Calculated properties

Formula, Space group, Functional, Cell volume per atom [A^3/atom]
CaCd4Te5, P3m1, DFT-PBEsol, 35.8